Relaxed structures from a DFT study of these cases:
- tetrakis(dimethylamido)hafnium adsorbed on a full inhibitor layer of octylphosphonic acid (bound by OctPO3H2 → PC8H18O3* + ½ H2; 5.4 per nm²) on bare W(110)
- the reaction [C8H18O3P]H* + Hf(NMe2)4 → [C8H18O3P]Hf(NMe2)3* + HNMe2 (Hf(NMe2)4 = tetrakis(dimethylamido)hafnium) at a full inhibitor layer of octylphosphonic acid (bound by OctPO3H2 → PC8H18O3* + ½ H2; 5.4 per nm²) on bare W(110)
- the reaction Hf(NMe2)4 → C8H23HfN4* + H* (by C-H scission; Hf(NMe2)4 = tetrakis(dimethylamido)hafnium) at a full inhibitor layer of octylphosphonic acid (bound by OctPO3H2 → PC8H18O3* + ½ H2; 5.4 per nm²) on bare W(110)
- the reaction Hf(NMe2)4 → Hf(NMe2)3* + NMe2* (Hf(NMe2)4 = tetrakis(dimethylamido)hafnium) at a full inhibitor layer of octylphosphonic acid (bound by OctPO3H2 → PC8H18O3* + ½ H2; 5.4 per nm²) on bare W(110)
- tetrakis(dimethylamido)hafnium adsorbed on a full inhibitor layer of octylphosphonic acid (bound by OctPO3H2 → PC8H18O3* + ½ H2; 5.4 per nm²), less one molecule per cell, on bare W(110)
- the reaction [C8H17O3P]H* + Hf(NMe2)4 → [C8H17O3P]Hf(NMe2)3* + HNMe2 (Hf(NMe2)4 = tetrakis(dimethylamido)hafnium) at a full inhibitor layer of octylphosphonic acid (bound by OctPO3H2 → PC8H18O3* + ½ H2; 5.4 per nm²), less one molecule per cell, on bare W(110)
- the reaction Hf(NMe2)4 → C8H23HfN4* + H* (by C-H scission; Hf(NMe2)4 = tetrakis(dimethylamido)hafnium) at a full inhibitor layer of octylphosphonic acid (bound by OctPO3H2 → PC8H18O3* + ½ H2; 5.4 per nm²), less one molecule per cell, on bare W(110)
- the reaction Hf(NMe2)4 → Hf(NMe2)3* + NMe2* (Hf(NMe2)4 = tetrakis(dimethylamido)hafnium) at a full inhibitor layer of octylphosphonic acid (bound by OctPO3H2 → PC8H18O3* + ½ H2; 5.4 per nm²), less one molecule per cell, on bare W(110)

They can include metastable forms and reference structures, such as a clean host or a free molecule. Learned potentials proposed many of the starting structures, and made any amorphous part.

A slab (C64H150HfN4O21P7W84), relaxed in r2SCAN+rVV10 with the first 42 atoms held:
331
Lattice="12.9382 0 0 -5.9863 11.47 0 0 0 40" pbc="T T F"
W 3.862 0.273 6
W 11.586 0.819 6
W 6.373 1.365 6
W 1.159 1.912 6
W 8.883 2.458 6
W 3.669 3.004 6
W -1.545 3.55 6
W 6.179 4.096 6
W 0.965 4.643 6
W 8.69 5.189 6
W 3.476 5.735 6
W -1.738 6.281 6
W 5.986 6.827 6
W 0.772 7.374 6
W 8.497 7.92 6
W 3.283 8.466 6
W -1.931 9.012 6
W 5.793 9.558 6
W 0.579 10.104 6
W -4.635 10.651 6
W 3.09 11.197 6
W 0 0 8.235
W 7.724 0.546 8.235
W 2.51 1.092 8.235
W 10.235 1.639 8.235
W 5.021 2.185 8.235
W -0.193 2.731 8.235
W 7.531 3.277 8.235
W 2.317 3.823 8.235
W 10.042 4.37 8.235
W 4.828 4.916 8.235
W -0.386 5.462 8.235
W 7.338 6.008 8.235
W 2.124 6.554 8.235
W -3.09 7.101 8.235
W 4.635 7.647 8.235
W -0.579 8.193 8.235
W 7.145 8.739 8.235
W 1.931 9.285 8.235
W -3.283 9.832 8.235
W 4.441 10.378 8.235
W -0.772 10.924 8.235
W 3.666 3.01 10.449
W 8.479 7.902 10.448
W 3.87 0.292 10.458
W 11.59 0.823 10.47
W 6.371 1.355 10.482
W 1.162 1.926 10.477
W 8.885 2.448 10.476
W -1.542 3.554 10.461
W 6.182 4.084 10.457
W 0.961 4.651 10.473
W 8.687 5.186 10.466
W 3.462 5.745 10.471
W -1.74 6.284 10.476
W 5.981 6.827 10.474
W 0.777 7.377 10.483
W 3.291 8.467 10.479
W -1.938 9.012 10.47
W 5.79 9.559 10.483
W 0.576 10.099 10.469
W -4.627 10.654 10.458
W 3.094 11.187 10.468
W 0.025 0.023 12.637
W 7.707 0.524 12.649
W 2.519 1.122 12.632
W 10.232 1.626 12.628
W 10.054 4.354 12.634
W 4.824 4.871 12.588
W -0.404 5.492 12.641
W 7.151 8.755 12.631
W 1.947 9.283 12.636
W -3.3 9.843 12.562
W 5.049 2.157 12.698
W -0.181 2.749 12.69
W 7.556 3.261 12.676
W 2.333 3.867 12.651
W 7.326 6.002 12.682
W 2.114 6.588 12.715
W -3.131 7.093 12.674
W 4.662 7.612 12.667
W -0.598 8.213 12.671
W 4.475 10.367 12.703
W -0.814 10.88 12.702
O 5.287 1.984 14.772
O 0.023 2.827 14.847
O 7.738 3.218 14.837
O 4.819 4.783 14.825
O 7.106 5.891 14.823
O -3.067 6.985 14.794
O -0.785 10.923 14.843
O -5.883 11.461 14.807
O 7.472 0.468 14.904
O 2.391 3.872 14.859
O 10.108 4.189 14.856
O -0.788 8.107 14.87
O 2.076 9.447 14.855
O 2.172 1.376 15.036
O 9.852 1.72 15.015
O -0.802 5.624 14.984
O 5.004 7.318 15.015
H 6.142 8.249 15.04
O 6.877 8.969 14.987
O 4.73 10.384 14.954
H 1.457 0.662 15.073
H 9.165 1.011 15.063
H 3.877 4.581 15.101
H -1.393 4.818 15.078
O 2.157 6.97 15.137
H 1.82 10.409 15.085
P 5.956 0.705 15.284
P -1.661 6.949 15.338
P 1.45 2.788 15.358
P 9.146 3.139 15.365
P 5.703 5.999 15.361
P 6.18 10.362 15.38
P 2.063 8.247 15.902
H 0.012 8.521 16.042
H 4.263 8.31 16.722
O 0.761 8.498 16.74
C 5.918 0.911 17.081
C 1.388 2.84 17.149
C 5.77 5.684 17.13
C -1.788 6.964 17.137
H -4.43 10.97 17.111
H 6.02 1.993 17.23
H 3.542 2.64 17.229
C 9.123 3.193 17.169
H 5.791 4.589 17.196
C 3.303 8.587 17.151
H -4.749 9.256 17.217
C 6.397 10.459 17.164
H 7.88 6.037 17.255
H 3.303 9.678 17.262
H 4.905 0.648 17.408
H 11.235 2.759 17.351
H 0.644 3.587 17.439
H 9.123 4.255 17.438
H 0.18 6.086 17.365
H -2.816 6.677 17.375
H -1.687 8.012 17.439
H 7.958 0.344 17.472
H 1.006 1.864 17.476
H 8.168 2.78 17.508
H 6.047 11.45 17.476
H 10.192 1.392 17.649
H 4.834 6.008 17.596
H 5.746 9.726 17.645
C -5.084 10.23 17.589
H 2.939 4.212 17.713
C 10.294 2.467 17.833
C 2.742 3.136 17.789
H 0.803 10.559 17.843
C 6.964 0.167 17.902
H -1.136 5.054 17.892
C -0.78 6.092 17.889
C 6.99 6.246 17.856
H 6.931 7.339 17.93
H 3.031 6.838 18.412
C 3.093 7.929 18.516
H 2.138 8.247 18.946
H 5.189 8.003 18.972
H 7.122 4.532 19.138
C -4.911 10.297 19.101
H -2.78 10.644 19.092
C 2.788 2.697 19.244
C 7.115 5.626 19.243
H -3.23 8.956 19.235
H 2.698 1.602 19.288
C 10.376 2.718 19.335
C -0.566 6.578 19.314
H -0.162 7.598 19.271
C 6.967 0.611 19.358
H 7.169 1.69 19.411
H 4.932 2.832 19.381
H 9.248 5.8 19.438
C 4.245 8.302 19.444
H -0.495 2.159 19.501
H 10.533 3.789 19.523
H 4.288 9.396 19.528
H -5.187 11.298 19.459
H 1.314 5.562 19.564
H 7.32 9.604 19.579
C -3.499 9.965 19.572
H 5.964 0.476 19.785
H 11.325 0.846 19.81
H 9.415 2.466 19.802
H 1.914 3.094 19.778
H 6.216 5.856 19.831
H -1.53 6.655 19.833
H 2.991 11.424 19.755
C 11.492 1.917 19.994
C 4.052 3.131 19.965
H 4.082 4.229 20.015
C 8.352 6.049 20.02
C 0.373 5.691 20.116
H 8.366 7.141 20.142
H -0.062 4.686 20.209
H 1.752 10.264 20.209
C 1.995 11.336 20.212
H 4.154 6.611 20.78
C 4.202 7.706 20.842
H 6.331 7.804 21.13
C -3.356 10.056 21.086
H -1.218 10.334 21.147
H 4.189 1.457 21.306
H 8.379 4.289 21.254
H -1.723 8.663 21.303
C 4.153 2.554 21.368
C 8.433 5.378 21.385
H 1.123 7.244 21.394
H 3.288 8.023 21.358
H -3.605 11.075 21.41
C 11.641 2.143 21.494
C 0.671 6.249 21.5
C 8.034 0.366 21.648
H 0.793 1.662 21.556
H 6.275 2.843 21.582
H -2.368 5.389 21.601
H -4.106 9.403 21.557
C -1.975 9.686 21.612
H 8.359 1.415 21.66
H -1.156 3.214 21.694
C 5.422 8.118 21.659
H 5.468 9.214 21.706
H 2.522 5.19 21.789
H 12.682 0.293 21.853
H 3.238 2.795 21.926
H 10.712 1.86 22.005
H 7.547 5.65 21.975
H -0.273 6.407 22.037
H 7.018 0.366 22.062
C -0.127 1.361 22.076
C 5.357 3.056 22.145
H 3.972 10.997 22.135
H 5.305 4.151 22.227
C 9.691 5.721 22.168
C 1.584 5.364 22.334
H -3.153 6.813 22.259
H 1.122 4.374 22.458
H 2.613 9.968 22.547
C 2.954 11.012 22.55
H 5.393 6.459 23.029
C 5.447 7.556 23.071
C -1.87 9.801 23.129
H 0.282 10.042 23.225
H 7.581 7.607 23.338
H 5.547 1.359 23.447
H -0.257 8.378 23.428
H -2.109 10.829 23.427
C 5.455 2.449 23.535
H 9.614 4.007 23.458
H 2.217 1.227 23.589
C 0.073 1.536 23.576
C 9.722 5.094 23.555
H 2.352 6.941 23.571
H 4.55 7.882 23.612
H -2.641 9.169 23.59
C 1.902 5.949 23.704
C -0.499 9.417 23.667
H 0.14 2.606 23.81
H 7.564 2.834 23.824
H -1.069 4.984 23.823
H -4.704 11.222 23.822
C 6.684 7.965 23.86
H 6.76 9.06 23.868
C 8.986 0.049 23.985
H 9.418 1.057 23.999
H 3.791 4.93 24.011
C 1.323 0.817 24.068
H 12.127 1.164 24.109
H 4.513 2.627 24.066
H 8.848 5.435 24.123
C 6.618 3.003 24.343
C -1.942 5.411 24.324
H 0.969 6.113 24.254
H 7.962 0.155 24.361
H -1.785 6.491 24.397
H 6.511 4.082 24.485
C 2.833 5.066 24.521
H 4.812 10.464 24.538
H 2.398 4.073 24.674
H -0.441 9.534 24.752
C 3.791 10.603 24.905
H 3.326 9.615 24.964
H 1.461 0.896 25.15
H 6.688 2.54 25.329
H -1.972 5.009 25.338
H 6.576 6.348 25.299
C 6.668 7.438 25.287
H 3.039 5.491 25.506
H 4.287 0.874 25.556
H 7.577 7.702 25.83
H 5.819 7.845 25.843
H 3.855 11.003 25.919
H 6.813 10.487 26.008
H 0.675 2.724 26.162
H 4.296 3.276 26.295
C 4.206 0.613 26.621
H 12.159 0.502 26.729
H -0.9 3.297 26.726
H 0.484 4.406 26.659
H -2.303 11.125 26.682
C 0.185 3.373 26.897
H 5.231 0.464 26.998
C 6.613 10.998 26.963
H -4.177 9.352 27.157
C 4.183 2.909 27.325
N 3.504 1.63 27.375
H 5.85 10.404 27.49
N -5.126 11.152 27.749
H 5.193 2.849 27.76
H 3.625 3.666 27.885
C -4.515 9.878 28.063
N 0.554 2.994 28.245
Hf 1.776 1.376 28.419
H 7.728 9.206 28.59
H -3.64 10.014 28.709
H 0.321 4.918 29.091
H -1.112 3.885 29.196
C -0.012 3.879 29.236
H 0.288 3.57 30.239
H 4.328 1.585 30.337
N 2.284 1.144 30.371
H 0.28 0.61 30.733
C 3.558 1.265 31.04
C 1.231 0.713 31.269
H 3.879 0.308 31.481
H -4.532 11.207 31.727
H 3.518 1.998 31.859
H 1.07 1.43 32.087

A slab (C64H150HfN4O21P7W84), relaxed in r2SCAN+rVV10 with the first 42 atoms held:
331
Lattice="12.9382 0 0 -5.9863 11.47 0 0 0 40" pbc="T T F"
W 3.862 0.273 6
W 11.586 0.819 6
W 6.373 1.365 6
W 1.159 1.912 6
W 8.883 2.458 6
W 3.669 3.004 6
W -1.545 3.55 6
W 6.179 4.096 6
W 0.965 4.643 6
W 8.69 5.189 6
W 3.476 5.735 6
W -1.738 6.281 6
W 5.986 6.827 6
W 0.772 7.374 6
W 8.497 7.92 6
W 3.283 8.466 6
W -1.931 9.012 6
W 5.793 9.558 6
W 0.579 10.104 6
W -4.635 10.651 6
W 3.09 11.197 6
W 0 0 8.235
W 7.724 0.546 8.235
W 2.51 1.092 8.235
W 10.235 1.639 8.235
W 5.021 2.185 8.235
W -0.193 2.731 8.235
W 7.531 3.277 8.235
W 2.317 3.823 8.235
W 10.042 4.37 8.235
W 4.828 4.916 8.235
W -0.386 5.462 8.235
W 7.338 6.008 8.235
W 2.124 6.554 8.235
W -3.09 7.101 8.235
W 4.635 7.647 8.235
W -0.579 8.193 8.235
W 7.145 8.739 8.235
W 1.931 9.285 8.235
W -3.283 9.832 8.235
W 4.441 10.378 8.235
W -0.772 10.924 8.235
W 3.869 0.291 10.458
W 11.596 0.822 10.459
W 6.37 1.36 10.48
W 1.168 1.928 10.478
W 8.884 2.453 10.466
W 3.675 3.015 10.464
W -1.538 3.556 10.462
W 6.181 4.09 10.47
W 0.97 4.657 10.48
W 8.684 5.187 10.475
W 3.461 5.732 10.465
W -1.74 6.283 10.476
W 5.981 6.827 10.468
W 0.773 7.379 10.488
W 8.475 7.898 10.452
W 3.281 8.463 10.475
W -1.945 9.008 10.471
W 5.795 9.567 10.468
W 0.573 10.094 10.468
W -4.629 10.648 10.462
W 3.09 11.186 10.467
W 0.025 0.011 12.63
W 7.703 0.526 12.618
W 2.519 1.122 12.633
W 10.254 1.619 12.599
W 10.061 4.345 12.636
W 4.836 4.91 12.63
W -0.397 5.493 12.645
W 4.632 7.644 12.568
W -3.315 9.83 12.562
W 5.055 2.172 12.698
W -0.162 2.747 12.684
W 7.577 3.238 12.678
W 2.354 3.878 12.674
W 7.33 5.991 12.71
W -3.135 7.084 12.675
W -0.612 8.21 12.677
W 7.114 8.732 12.658
W 1.931 9.296 12.683
W 4.462 10.365 12.688
W -0.831 10.885 12.675
W 2.134 6.591 12.752
O 5.284 1.994 14.824
O 0.032 2.793 14.845
O 7.833 3.032 14.839
O 7.252 5.716 14.812
O -3.086 6.935 14.795
O 1.984 9.424 14.828
O -0.879 10.901 14.84
O -5.868 11.431 14.797
O 10.102 1.669 14.854
O 2.396 3.848 14.875
O 10.121 4.125 14.89
O 4.883 4.911 14.897
O -0.832 8.082 14.866
O 6.82 8.939 14.942
O 7.402 0.429 14.962
O 2.188 1.342 15.001
O -0.803 5.598 14.957
O 2.364 6.93 14.976
O 4.722 10.471 14.978
H 1.623 10.898 15.045
H 1.475 0.626 15.054
H -1.37 4.777 15.072
H 9.943 0.748 15.158
H 3.968 4.772 15.236
P 5.822 0.671 15.327
P 9.253 2.968 15.337
P -1.682 6.908 15.338
P 1.463 2.753 15.352
H 6.269 8.094 15.381
P 6.19 10.33 15.369
P 6.015 5.762 15.667
P 2.132 8.207 15.764
O 5.545 7.161 15.977
H 0.08 8.296 16.012
H 4.295 8.628 16.585
O 0.841 8.18 16.671
H 6.546 3.868 16.948
C 3.319 8.578 17.042
H -4.332 10.431 17.011
C 5.806 0.771 17.126
C 1.407 2.732 17.147
C 9.248 2.828 17.134
C -1.78 6.881 17.142
H 3.568 2.591 17.193
C 6.247 4.887 17.21
C 6.44 10.404 17.151
H 11.349 2.337 17.29
H 0.13 5.877 17.308
H 7.928 8.845 17.296
H 7.809 0.049 17.42
H 4.782 0.543 17.443
H 1.044 1.734 17.423
H 5.979 1.826 17.363
H 8.288 2.395 17.429
H -2.82 6.657 17.39
H 3.049 9.585 17.377
H 6.314 11.454 17.431
H 10.272 0.972 17.514
H 0.651 3.449 17.48
H 9.259 3.856 17.508
H -1.601 7.91 17.472
H 8.233 5.606 17.581
C -5.112 9.9 17.573
C 10.4 2.036 17.749
H 5.273 4.829 17.711
H 5.657 9.843 17.664
H 0.593 10.306 17.709
C 2.759 3.008 17.804
H 2.923 4.093 17.827
H -1.237 4.909 17.837
C -0.816 5.923 17.852
H 3.512 6.596 17.876
C 0.829 11.364 17.857
C 7.276 5.563 18.112
C 3.337 7.619 18.229
H 6.989 6.605 18.287
H 2.363 7.621 18.731
H 5.4 7.939 18.685
H -2.722 10.072 19.033
C -4.879 10.07 19.069
H 2.756 1.343 19.156
C 2.832 2.438 19.213
C 4.438 8.02 19.203
C 6.886 0.216 19.342
C 10.465 2.217 19.262
H 7.559 3.771 19.279
C -0.536 6.358 19.282
H -0.115 7.372 19.252
H -3.431 8.486 19.269
H -4.965 11.131 19.336
H -0.413 1.643 19.441
H 4.977 2.548 19.355
C 7.442 4.849 19.448
H 1.343 5.318 19.423
H 7.12 1.282 19.468
H 10.62 3.28 19.488
H 4.318 9.081 19.46
C -3.533 9.542 19.552
H 7.256 9.56 19.618
H 2.909 10.964 19.584
H 11.398 0.333 19.739
H 9.495 1.951 19.703
H 9.546 5.208 19.67
H 5.899 0.07 19.803
H 1.96 2.773 19.792
H -1.474 6.434 19.846
C 11.568 1.403 19.923
C 4.102 2.816 19.957
H 6.522 4.958 20.036
C 0.427 5.438 20.019
H 1.675 9.792 20.012
H 4.14 3.908 20.074
H -0.014 4.433 20.106
C 1.937 10.856 20.084
C 8.628 5.352 20.256
H 4.566 6.147 20.265
H 8.545 6.436 20.412
C 4.498 7.219 20.494
H 6.612 7.442 20.805
H 3.566 7.351 21.057
C -3.361 9.688 21.059
H -1.205 9.751 21.094
H 4.19 1.066 21.205
C 4.206 2.158 21.325
H 1.238 6.957 21.301
H -1.873 8.148 21.321
H -3.497 10.741 21.336
C 11.699 1.641 21.422
H 8.811 3.568 21.446
C 0.789 5.959 21.403
C 5.683 7.635 21.357
H 0.852 1.171 21.521
H 6.347 2.324 21.502
H 5.648 8.723 21.511
C 2.073 11.254 21.546
H 8.39 0.83 21.608
H -1.104 2.714 21.611
C 8.769 4.655 21.601
H 2.644 4.884 21.584
H -4.169 9.142 21.566
C -2.019 9.201 21.59
H -2.04 4.843 21.812
H 6.758 11.271 21.827
H 10.764 1.36 21.925
H 3.317 2.411 21.918
H 4.023 10.399 21.864
C -0.074 0.874 22.032
H -0.129 6.104 21.985
H 1.084 11.228 22.019
C 5.454 2.562 22.093
H 5.464 3.652 22.221
H 7.867 4.836 22.199
C 1.736 5.054 22.176
H 1.271 4.065 22.306
H 2.695 9.329 22.276
C 3.031 10.374 22.335
C 9.995 5.096 22.384
H -2.94 6.192 22.477
H 5.754 5.857 22.565
C 5.742 6.946 22.709
H 7.867 7.068 23.019
C -1.886 9.363 23.101
H 0.28 9.454 23.155
H 5.571 0.804 23.32
H 4.825 7.166 23.269
H 2.586 6.597 23.401
H -0.37 7.846 23.44
H -2.054 10.413 23.364
C 0.099 1.08 23.532
C 5.552 1.893 23.456
C 2.124 5.612 23.539
C 6.948 7.353 23.545
H 2.245 0.78 23.617
H 6.977 8.447 23.629
H -2.689 8.799 23.594
C -0.535 8.907 23.636
H 7.691 2.142 23.696
H 0.167 2.154 23.745
H 10.079 3.383 23.68
C 10.078 4.476 23.771
H 4.013 4.568 23.756
H -4.677 10.772 23.82
C 3.154 10.78 23.797
H 9.536 0.331 23.856
H 4.639 2.108 24.023
H -0.715 4.598 24.043
C 1.335 0.368 24.065
H 12.142 0.722 24.056
H 1.22 5.785 24.133
H 5.044 9.784 24.167
H 2.153 10.819 24.245
C 6.77 2.336 24.251
C 3.073 4.696 24.299
H 9.172 4.734 24.331
H 2.631 3.704 24.428
H 6.73 3.41 24.454
C -1.63 4.929 24.543
H -1.591 6.02 24.613
H 3.627 8.823 24.596
C 4.039 9.836 24.597
H -0.451 9.066 24.714
H 6.867 5.641 24.87
C 6.927 6.731 24.934
H 1.43 0.45 25.15
H 6.841 1.818 25.21
H 3.312 5.085 25.292
H 4.533 0.237 25.401
H 7.821 6.983 25.509
H 6.058 7.075 25.501
H -1.615 4.529 25.558
H 4.138 10.154 25.636
H 7.034 9.643 25.83
H 1.592 2.556 26.158
H -0.163 2.771 26.225
H 4.466 2.549 26.417
H -2.059 10.358 26.364
C -1.538 11.316 26.424
H 6.338 11.044 26.661
C 0.766 2.854 26.809
C 6.833 10.083 26.819
H -0.515 11.125 26.785
H -3.862 8.547 26.876
H 0.903 3.92 27.052
N 3.736 0.757 27.291
H 6.124 9.412 27.329
C 4.384 2.049 27.394
N -4.893 10.262 27.581
H 5.402 1.968 27.807
C -4.199 9.012 27.815
N 0.728 2.029 27.998
H 3.815 2.717 28.053
Hf 1.995 0.465 28.296
H 8.103 8.279 28.335
H -3.311 9.171 28.439
H 11.636 2.406 28.462
C -0.302 2.461 28.918
H -0.149 3.503 29.24
H -0.308 1.836 29.815
N 2.341 0.199 30.291
H 4.275 1.008 30.365
H -5.517 10.752 30.562
C 3.536 0.548 31.025
C -4.636 11.044 31.142
H -1.98 11.134 31.484
H -4.244 10.135 31.624
H 3.323 1.258 31.839
H 1.013 0.248 31.944
